Relaxed structures from a DFT study of O2 adsorbed on β-Si3N4(10-10) with 4.5 NH2 and 4.5 NH per nm²

They can include metastable forms and reference structures, such as a clean host or a free molecule. Learned potentials proposed many of the starting structures, and made any amorphous part.

A slab (H30N54O2Si36, net moment 2 μB), relaxed in r2SCAN+rVV10 with the first 48 atoms held:
122
Lattice="11.5584 0 0 -1.5723 11.451 0 0 0 26" pbc="T T F"
H 10.957 0.417 5
H 8.768 2.325 5
H 6.58 4.234 5
H 4.391 6.143 5
H 2.203 8.051 5
H 0.014 9.96 5
H 4.838 0.961 6.159
H 2.649 2.869 6.159
H 0.461 4.778 6.159
H 9.831 6.686 6.159
H 7.642 8.595 6.159
H 5.454 10.504 6.159
Si 10.872 0.317 6.477
Si 8.683 2.225 6.477
Si 6.495 4.134 6.477
Si 4.306 6.042 6.477
Si 2.118 7.951 6.477
Si -0.071 9.859 6.477
N 5.232 0.477 6.955
N 9.247 0.663 6.975
N 3.044 2.386 6.955
N 7.058 2.571 6.975
N 0.855 4.294 6.955
N 4.87 4.48 6.975
N 10.225 6.203 6.955
N 2.681 6.388 6.975
N 8.037 8.111 6.955
N 0.493 8.297 6.975
N 5.848 10.02 6.955
N 9.863 10.205 6.975
N 0.355 1.511 7.179
N 9.725 3.42 7.179
N 7.536 5.328 7.179
N 5.348 7.237 7.179
N 3.159 9.145 7.179
N 0.971 11.054 7.179
Si 1.998 1.187 7.629
Si -0.191 3.095 7.629
Si 9.18 5.003 7.629
Si 6.991 6.912 7.629
Si 4.803 8.82 7.629
Si 2.614 10.729 7.629
Si 6.138 1.516 7.997
Si 3.95 3.425 7.997
Si 1.761 5.333 7.997
Si -0.427 7.242 7.997
Si 8.943 9.15 7.997
Si 6.754 11.059 7.997
N 7.251 0.601 8.944
N 5.062 2.508 8.945
N 2.873 4.416 8.945
N 0.685 6.325 8.945
N 10.055 8.234 8.945
N 7.866 10.142 8.945
N 2.124 1.267 9.358
N -0.063 3.175 9.358
N 9.307 5.084 9.358
N 7.119 6.993 9.358
N 4.93 8.9 9.358
N 2.741 10.809 9.358
Si 3.239 0.342 10.309
Si 1.051 2.251 10.31
Si 10.422 4.159 10.309
Si 8.233 6.068 10.309
Si 6.044 7.976 10.309
Si 3.855 9.884 10.308
Si 7.368 0.722 10.671
Si 5.18 2.631 10.673
Si 2.991 4.54 10.671
Si 0.803 6.449 10.671
Si 10.173 8.357 10.671
Si 7.984 10.265 10.671
N 9 0.388 11.147
N 4.624 4.205 11.147
N 2.436 6.114 11.146
N 0.247 8.023 11.147
N 9.617 9.931 11.146
N 6.812 2.296 11.152
N 4.141 1.416 11.306
N 1.952 3.325 11.309
N -0.236 5.234 11.309
N 9.135 7.142 11.309
N 6.946 9.05 11.309
N 4.76 10.955 11.306
N 0.157 1.208 11.368
N 9.527 3.116 11.367
N 7.338 5.025 11.366
N 5.15 6.933 11.367
N 2.962 8.842 11.367
N 0.773 10.751 11.368
Si 10.085 1.542 11.845
Si 7.898 3.452 11.845
Si 5.709 5.359 11.844
Si 3.521 7.268 11.845
Si 1.333 9.177 11.845
Si -0.856 11.085 11.845
H 4.511 0.966 12.133
H 2.338 2.865 12.124
H 0.153 4.772 12.121
H 9.523 6.68 12.122
H 7.335 8.588 12.121
H 5.162 10.482 12.105
N 10.034 1.283 13.554
N 7.855 3.204 13.556
N 5.659 5.101 13.554
N 3.472 7.011 13.554
N 1.285 8.921 13.555
N -0.906 10.826 13.554
H 9.125 1.524 13.939
H 6.949 3.454 13.943
H 4.748 5.337 13.937
H 2.564 7.255 13.94
H 0.376 9.162 13.94
H 9.744 11.066 13.94
H 10.739 1.796 14.07
H 8.567 3.716 14.063
H 6.36 5.622 14.069
H 4.179 7.524 14.068
H 1.991 9.437 14.067
H -0.199 11.339 14.069
O 5.621 0.758 14.347
O 6.703 0.236 14.438

A slab (H30N54O2Si36, net moment 2 μB), relaxed in r2SCAN+rVV10 with the first 48 atoms held:
122
Lattice="11.5584 0 0 -1.5723 11.451 0 0 0 26" pbc="T T F"
H 10.957 0.417 5
H 8.768 2.325 5
H 6.58 4.234 5
H 4.391 6.143 5
H 2.203 8.051 5
H 0.014 9.96 5
H 4.838 0.961 6.159
H 2.649 2.869 6.159
H 0.461 4.778 6.159
H 9.831 6.686 6.159
H 7.642 8.595 6.159
H 5.454 10.504 6.159
Si 10.872 0.317 6.477
Si 8.683 2.225 6.477
Si 6.495 4.134 6.477
Si 4.306 6.042 6.477
Si 2.118 7.951 6.477
Si -0.071 9.859 6.477
N 5.232 0.477 6.955
N 9.247 0.663 6.975
N 3.044 2.386 6.955
N 7.058 2.571 6.975
N 0.855 4.294 6.955
N 4.87 4.48 6.975
N 10.225 6.203 6.955
N 2.681 6.388 6.975
N 8.037 8.111 6.955
N 0.493 8.297 6.975
N 5.848 10.02 6.955
N 9.863 10.205 6.975
N 0.355 1.511 7.179
N 9.725 3.42 7.179
N 7.536 5.328 7.179
N 5.348 7.237 7.179
N 3.159 9.145 7.179
N 0.971 11.054 7.179
Si 1.998 1.187 7.629
Si -0.191 3.095 7.629
Si 9.18 5.003 7.629
Si 6.991 6.912 7.629
Si 4.803 8.82 7.629
Si 2.614 10.729 7.629
Si 6.138 1.516 7.997
Si 3.95 3.425 7.997
Si 1.761 5.333 7.997
Si -0.427 7.242 7.997
Si 8.943 9.15 7.997
Si 6.754 11.059 7.997
N 7.251 0.601 8.944
N 5.062 2.508 8.945
N 2.873 4.416 8.945
N 0.685 6.325 8.945
N 10.055 8.233 8.945
N 7.866 10.142 8.945
N 2.125 1.267 9.358
N -0.063 3.175 9.358
N 9.307 5.084 9.358
N 7.119 6.993 9.358
N 4.93 8.899 9.358
N 2.741 10.809 9.358
Si 3.239 0.342 10.309
Si 1.051 2.251 10.31
Si 10.422 4.159 10.309
Si 8.233 6.068 10.309
Si 6.044 7.976 10.309
Si 3.855 9.884 10.308
Si 7.368 0.722 10.671
Si 5.18 2.631 10.672
Si 2.991 4.54 10.671
Si 0.803 6.449 10.671
Si 10.173 8.357 10.671
Si 7.984 10.265 10.671
N 9 0.388 11.147
N 4.624 4.205 11.147
N 2.436 6.114 11.146
N 0.247 8.023 11.147
N 9.617 9.931 11.146
N 6.812 2.296 11.152
N 4.141 1.416 11.306
N 1.952 3.325 11.309
N -0.236 5.234 11.309
N 9.135 7.142 11.309
N 6.946 9.05 11.309
N 4.76 10.955 11.305
N 0.157 1.208 11.368
N 9.527 3.116 11.367
N 7.338 5.025 11.366
N 5.15 6.933 11.368
N 2.962 8.842 11.367
N 0.773 10.751 11.368
Si 10.085 1.542 11.845
Si 7.898 3.451 11.845
Si 5.709 5.359 11.844
Si 3.521 7.268 11.845
Si 1.333 9.177 11.845
Si -0.856 11.085 11.845
H 4.51 0.967 12.134
H 2.338 2.866 12.124
H 0.153 4.772 12.122
H 9.523 6.68 12.122
H 7.335 8.588 12.122
H 5.162 10.482 12.105
N 10.034 1.282 13.554
N 7.854 3.202 13.556
N 5.659 5.099 13.554
N 3.472 7.011 13.554
N 1.286 8.921 13.555
N -0.906 10.826 13.554
H 9.125 1.522 13.939
H 6.947 3.453 13.942
H 4.748 5.335 13.937
H 2.564 7.255 13.94
H 0.377 9.162 13.941
H 9.743 11.066 13.94
H 10.739 1.796 14.07
H 8.566 3.715 14.064
H 6.36 5.62 14.069
H 4.18 7.522 14.068
H 1.991 9.438 14.067
H -0.2 11.338 14.07
O 5.614 0.741 14.344
O 6.704 0.235 14.431

A slab (H30N54O2Si36, net moment 2 μB), relaxed in r2SCAN+rVV10 with the first 48 atoms held:
122
Lattice="11.5584 0 0 -1.5723 11.451 0 0 0 26" pbc="T T F"
H 10.957 0.417 5
H 8.768 2.325 5
H 6.58 4.234 5
H 4.391 6.143 5
H 2.203 8.051 5
H 0.014 9.96 5
H 4.838 0.961 6.159
H 2.649 2.869 6.159
H 0.461 4.778 6.159
H 9.831 6.686 6.159
H 7.642 8.595 6.159
H 5.454 10.504 6.159
Si 10.872 0.317 6.477
Si 8.683 2.225 6.477
Si 6.495 4.134 6.477
Si 4.306 6.042 6.477
Si 2.118 7.951 6.477
Si -0.071 9.859 6.477
N 5.232 0.477 6.955
N 9.247 0.663 6.975
N 3.044 2.386 6.955
N 7.058 2.571 6.975
N 0.855 4.294 6.955
N 4.87 4.48 6.975
N 10.225 6.203 6.955
N 2.681 6.388 6.975
N 8.037 8.111 6.955
N 0.493 8.297 6.975
N 5.848 10.02 6.955
N 9.863 10.205 6.975
N 0.355 1.511 7.179
N 9.725 3.42 7.179
N 7.536 5.328 7.179
N 5.348 7.237 7.179
N 3.159 9.145 7.179
N 0.971 11.054 7.179
Si 1.998 1.187 7.629
Si -0.191 3.095 7.629
Si 9.18 5.003 7.629
Si 6.991 6.912 7.629
Si 4.803 8.82 7.629
Si 2.614 10.729 7.629
Si 6.138 1.516 7.997
Si 3.95 3.425 7.997
Si 1.761 5.333 7.997
Si -0.427 7.242 7.997
Si 8.943 9.15 7.997
Si 6.754 11.059 7.997
N 7.251 0.6 8.946
N 5.062 2.508 8.945
N 2.873 4.417 8.945
N 0.685 6.325 8.945
N 10.055 8.233 8.945
N 7.867 10.144 8.944
N 2.126 1.267 9.358
N -0.063 3.176 9.358
N 9.307 5.085 9.358
N 7.118 6.991 9.358
N 4.929 8.901 9.358
N 2.741 10.809 9.358
Si 3.24 0.342 10.309
Si 1.052 2.251 10.309
Si 10.422 4.16 10.309
Si 8.233 6.068 10.309
Si 6.044 7.976 10.308
Si 3.855 9.884 10.309
Si 7.368 0.722 10.673
Si 5.179 2.631 10.671
Si 2.991 4.54 10.671
Si 0.803 6.449 10.671
Si 10.173 8.357 10.671
Si 7.984 10.265 10.671
N 6.812 2.297 11.148
N 4.624 4.206 11.146
N 2.436 6.115 11.147
N 0.247 8.023 11.146
N 9.617 9.931 11.147
N 9 0.387 11.153
N 4.14 1.417 11.309
N 1.953 3.325 11.309
N -0.235 5.234 11.309
N 9.134 7.142 11.309
N 6.948 9.047 11.305
N 4.756 10.959 11.306
N 0.157 1.208 11.366
N 9.526 3.117 11.365
N 7.339 5.025 11.368
N 5.15 6.934 11.367
N 2.962 8.843 11.368
N 0.773 10.751 11.368
Si 10.087 1.544 11.845
Si 7.897 3.45 11.844
Si 5.709 5.359 11.845
Si 3.521 7.268 11.845
Si 1.332 9.176 11.845
Si -0.857 11.084 11.844
H 4.526 0.957 12.124
H 2.342 2.864 12.121
H 0.153 4.772 12.121
H 9.522 6.68 12.122
H 7.348 8.576 12.107
H 5.125 10.51 12.135
N 10.046 1.299 13.557
N 7.848 3.192 13.554
N 5.66 5.102 13.554
N 3.473 7.012 13.555
N 1.282 8.918 13.554
N -0.908 10.827 13.554
H 9.141 1.553 13.944
H 6.936 3.426 13.936
H 4.752 5.346 13.939
H 2.564 7.252 13.941
H 0.373 9.158 13.94
H 9.742 11.069 13.94
H 10.76 1.813 14.06
H 8.547 3.716 14.069
H 6.367 5.614 14.069
H 4.179 7.528 14.068
H 1.988 9.43 14.07
H -0.201 11.339 14.069
O 6.238 10.344 14.334
O 7.317 9.815 14.432

A slab (H30N54O2Si36, net moment 2 μB), relaxed in r2SCAN+rVV10 with the first 48 atoms held:
122
Lattice="11.5584 0 0 -1.5723 11.451 0 0 0 26" pbc="T T F"
H 10.957 0.417 5
H 8.768 2.325 5
H 6.58 4.234 5
H 4.391 6.143 5
H 2.203 8.051 5
H 0.014 9.96 5
H 4.838 0.961 6.159
H 2.649 2.869 6.159
H 0.461 4.778 6.159
H 9.831 6.686 6.159
H 7.642 8.595 6.159
H 5.454 10.504 6.159
Si 10.872 0.317 6.477
Si 8.683 2.225 6.477
Si 6.495 4.134 6.477
Si 4.306 6.042 6.477
Si 2.118 7.951 6.477
Si -0.071 9.859 6.477
N 5.232 0.477 6.955
N 9.247 0.663 6.975
N 3.044 2.386 6.955
N 7.058 2.571 6.975
N 0.855 4.294 6.955
N 4.87 4.48 6.975
N 10.225 6.203 6.955
N 2.681 6.388 6.975
N 8.037 8.111 6.955
N 0.493 8.297 6.975
N 5.848 10.02 6.955
N 9.863 10.205 6.975
N 0.355 1.511 7.179
N 9.725 3.42 7.179
N 7.536 5.328 7.179
N 5.348 7.237 7.179
N 3.159 9.145 7.179
N 0.971 11.054 7.179
Si 1.998 1.187 7.629
Si -0.191 3.095 7.629
Si 9.18 5.003 7.629
Si 6.991 6.912 7.629
Si 4.803 8.82 7.629
Si 2.614 10.729 7.629
Si 6.138 1.516 7.997
Si 3.95 3.425 7.997
Si 1.761 5.333 7.997
Si -0.427 7.242 7.997
Si 8.943 9.15 7.997
Si 6.754 11.059 7.997
N 7.251 0.601 8.944
N 5.062 2.508 8.944
N 2.873 4.417 8.945
N 0.685 6.325 8.945
N 10.055 8.234 8.945
N 7.866 10.142 8.944
N 2.124 1.266 9.358
N -0.063 3.175 9.359
N 9.307 5.084 9.359
N 7.119 6.992 9.359
N 4.93 8.9 9.358
N 2.741 10.809 9.358
Si 3.24 0.343 10.309
Si 1.052 2.252 10.31
Si 10.422 4.16 10.31
Si 8.234 6.068 10.31
Si 6.045 7.977 10.31
Si 3.856 9.885 10.309
Si 7.369 0.723 10.67
Si 5.18 2.633 10.671
Si 2.992 4.541 10.671
Si 0.804 6.45 10.671
Si 10.174 8.358 10.671
Si 7.985 10.266 10.671
N 9.002 0.39 11.145
N 6.813 2.297 11.147
N 4.625 4.207 11.145
N 2.437 6.116 11.147
N 0.249 8.025 11.146
N 9.618 9.933 11.145
N 4.141 1.418 11.304
N 1.953 3.327 11.308
N -0.235 5.235 11.308
N 9.136 7.143 11.308
N 6.947 9.051 11.308
N 4.761 10.958 11.306
N 0.158 1.21 11.37
N 9.528 3.118 11.37
N 7.34 5.026 11.37
N 5.152 6.935 11.37
N 2.963 8.844 11.369
N 0.775 10.753 11.37
Si 10.087 1.542 11.845
Si 7.898 3.451 11.845
Si 5.71 5.359 11.846
Si 3.522 7.269 11.846
Si 1.334 9.178 11.847
Si -0.855 11.085 11.846
H 4.512 0.97 12.131
H 2.337 2.868 12.125
H 0.152 4.775 12.123
H 9.522 6.683 12.123
H 7.334 8.591 12.123
H 5.158 10.487 12.11
N 10.034 1.282 13.555
N 7.847 3.19 13.555
N 5.658 5.098 13.555
N 3.473 7.012 13.556
N 1.285 8.918 13.556
N -0.906 10.825 13.555
H 9.125 1.525 13.938
H 6.936 3.43 13.938
H 4.749 5.341 13.938
H 2.564 7.25 13.94
H 0.378 9.161 13.944
H 9.743 11.065 13.94
H 10.74 1.794 14.071
H 8.551 3.705 14.072
H 6.363 5.611 14.071
H 4.177 7.53 14.069
H 1.997 9.423 14.071
H -0.2 11.338 14.071
O 5.502 0.773 14.345
O 4.152 11.056 14.549

A slab (H30N54O2Si36), relaxed in r2SCAN+rVV10 with the first 48 atoms held:
122
Lattice="11.5584 0 0 -1.5723 11.451 0 0 0 26" pbc="T T F"
H 10.957 0.417 5
H 8.768 2.325 5
H 6.58 4.234 5
H 4.391 6.143 5
H 2.203 8.051 5
H 0.014 9.96 5
H 4.838 0.961 6.159
H 2.649 2.869 6.159
H 0.461 4.778 6.159
H 9.831 6.686 6.159
H 7.642 8.595 6.159
H 5.454 10.504 6.159
Si 10.872 0.317 6.477
Si 8.683 2.225 6.477
Si 6.495 4.134 6.477
Si 4.306 6.042 6.477
Si 2.118 7.951 6.477
Si -0.071 9.859 6.477
N 5.232 0.477 6.955
N 9.247 0.663 6.975
N 3.044 2.386 6.955
N 7.058 2.571 6.975
N 0.855 4.294 6.955
N 4.87 4.48 6.975
N 10.225 6.203 6.955
N 2.681 6.388 6.975
N 8.037 8.111 6.955
N 0.493 8.297 6.975
N 5.848 10.02 6.955
N 9.863 10.205 6.975
N 0.355 1.511 7.179
N 9.725 3.42 7.179
N 7.536 5.328 7.179
N 5.348 7.237 7.179
N 3.159 9.145 7.179
N 0.971 11.054 7.179
Si 1.998 1.187 7.629
Si -0.191 3.095 7.629
Si 9.18 5.003 7.629
Si 6.991 6.912 7.629
Si 4.803 8.82 7.629
Si 2.614 10.729 7.629
Si 6.138 1.516 7.997
Si 3.95 3.425 7.997
Si 1.761 5.333 7.997
Si -0.427 7.242 7.997
Si 8.943 9.15 7.997
Si 6.754 11.059 7.997
N 5.062 2.505 8.948
N 2.874 4.416 8.948
N 0.687 6.325 8.944
N 10.059 8.239 8.941
N 7.864 10.135 8.949
N 7.25 0.597 8.951
N 4.914 8.904 9.35
N 2.115 1.264 9.36
N -0.065 3.175 9.361
N 9.318 5.096 9.358
N 7.131 7.025 9.353
N 2.726 10.805 9.355
Si 3.232 0.339 10.311
Si 1.05 2.251 10.315
Si 10.421 4.157 10.307
Si 8.228 6.081 10.29
Si 6.029 7.979 10.302
Si 3.842 9.879 10.307
Si 7.366 0.722 10.679
Si 5.183 2.629 10.677
Si 2.993 4.55 10.678
Si 0.824 6.462 10.667
Si 10.175 8.369 10.668
Si 7.982 10.264 10.674
N 4.627 4.201 11.149
N 0.247 8.03 11.132
N 9.617 9.936 11.142
N 8.999 0.384 11.159
N 6.817 2.299 11.164
N 2.444 6.123 11.158
N 4.128 1.424 11.299
N 1.937 3.341 11.309
N 7.321 5.037 11.319
N -0.239 5.247 11.314
N 5.132 6.935 11.331
N 9.194 7.093 11.34
N 6.974 9.021 11.283
N 4.752 10.957 11.287
N 0.152 1.216 11.385
N 9.52 3.124 11.37
N 2.95 8.849 11.371
N 0.768 10.757 11.382
H 9.885 6.441 11.742
Si 10.077 1.548 11.849
Si 7.889 3.482 11.846
Si 5.695 5.381 11.84
Si 3.53 7.293 11.888
Si 1.328 9.178 11.856
Si -0.86 11.087 11.855
H 0.191 4.759 12.091
H 4.394 1.047 12.197
H 2.29 2.908 12.153
H 6.823 8.963 12.281
H 4.853 10.695 12.257
H 8.303 7.035 12.864
O 5.643 5.204 13.448
N 1.295 8.892 13.549
N 9.996 1.296 13.559
N 7.834 3.334 13.569
N 3.603 7.204 13.592
N -0.918 10.816 13.56
N 7.902 6.753 13.808
H 9.074 1.468 13.945
H 4.245 6.498 13.941
H 8.664 3.655 14.049
H 7.011 3.784 13.967
O 6.683 6.764 14.03
H 0.422 9.148 13.996
H 9.735 11.053 13.954
H 10.674 1.814 14.104
H 2.721 7.194 14.082
H 2.083 9.239 14.078
H -0.203 11.305 14.086
H 8.495 6.241 14.469

A slab (H30N54O2Si36, net moment 2 μB), relaxed in r2SCAN+rVV10 with the first 48 atoms held:
122
Lattice="11.5584 0 0 -1.5723 11.451 0 0 0 26" pbc="T T F"
H 10.957 0.417 5
H 8.768 2.325 5
H 6.58 4.234 5
H 4.391 6.143 5
H 2.203 8.051 5
H 0.014 9.96 5
H 4.838 0.961 6.159
H 2.649 2.869 6.159
H 0.461 4.778 6.159
H 9.831 6.686 6.159
H 7.642 8.595 6.159
H 5.454 10.504 6.159
Si 10.872 0.317 6.477
Si 8.683 2.225 6.477
Si 6.495 4.134 6.477
Si 4.306 6.042 6.477
Si 2.118 7.951 6.477
Si -0.071 9.859 6.477
N 5.232 0.477 6.955
N 9.247 0.663 6.975
N 3.044 2.386 6.955
N 7.058 2.571 6.975
N 0.855 4.294 6.955
N 4.87 4.48 6.975
N 10.225 6.203 6.955
N 2.681 6.388 6.975
N 8.037 8.111 6.955
N 0.493 8.297 6.975
N 5.848 10.02 6.955
N 9.863 10.205 6.975
N 0.355 1.511 7.179
N 9.725 3.42 7.179
N 7.536 5.328 7.179
N 5.348 7.237 7.179
N 3.159 9.145 7.179
N 0.971 11.054 7.179
Si 1.998 1.187 7.629
Si -0.191 3.095 7.629
Si 9.18 5.003 7.629
Si 6.991 6.912 7.629
Si 4.803 8.82 7.629
Si 2.614 10.729 7.629
Si 6.138 1.516 7.997
Si 3.95 3.425 7.997
Si 1.761 5.333 7.997
Si -0.427 7.242 7.997
Si 8.943 9.15 7.997
Si 6.754 11.059 7.997
N 7.25 0.6 8.945
N 5.062 2.508 8.944
N 2.873 4.416 8.944
N 0.685 6.325 8.944
N 10.055 8.234 8.945
N 7.866 10.142 8.944
N 2.126 1.268 9.359
N -0.063 3.176 9.359
N 9.307 5.084 9.359
N 7.119 6.993 9.358
N 4.931 8.901 9.358
N 2.742 10.81 9.358
Si 3.241 0.344 10.31
Si 1.052 2.252 10.31
Si 10.422 4.16 10.31
Si 8.234 6.069 10.31
Si 6.046 7.978 10.309
Si 3.857 9.886 10.309
Si 7.369 0.724 10.671
Si 5.181 2.633 10.671
Si 2.992 4.541 10.67
Si 0.804 6.45 10.67
Si 10.174 8.358 10.671
Si 7.985 10.267 10.671
N 9.002 0.39 11.145
N 6.814 2.299 11.145
N 4.625 4.207 11.145
N 2.437 6.116 11.144
N 0.249 8.024 11.145
N 9.618 9.933 11.145
N 4.143 1.418 11.308
N 1.954 3.326 11.308
N -0.234 5.235 11.308
N 9.136 7.143 11.308
N 6.947 9.052 11.308
N 4.759 10.96 11.308
N 0.159 1.21 11.369
N 9.529 3.118 11.369
N 7.34 5.027 11.369
N 5.152 6.935 11.368
N 2.963 8.844 11.368
N 0.775 10.752 11.368
Si 10.087 1.543 11.845
Si 7.899 3.452 11.845
Si 5.71 5.36 11.845
Si 3.522 7.268 11.842
Si 1.333 9.177 11.844
Si -0.855 11.086 11.845
H 4.528 0.959 12.124
H 2.34 2.866 12.123
H 0.152 4.775 12.123
H 9.521 6.684 12.124
H 7.331 8.593 12.125
H 5.142 10.502 12.125
N 10.036 1.282 13.554
N 7.847 3.191 13.554
N 5.659 5.101 13.554
N 3.467 7.007 13.552
N 1.284 8.918 13.554
N -0.905 10.826 13.554
H 9.126 1.522 13.938
H 6.938 3.432 13.938
H 4.749 5.341 13.938
H 2.553 7.244 13.929
H 0.377 9.167 13.94
H 9.743 11.065 13.938
H 10.741 1.795 14.071
H 8.553 3.704 14.071
H 6.363 5.614 14.071
H 4.165 7.525 14.073
H 1.995 9.426 14.068
H -0.201 11.341 14.07
O 3.045 8.598 16.448
O 2.279 7.687 16.639
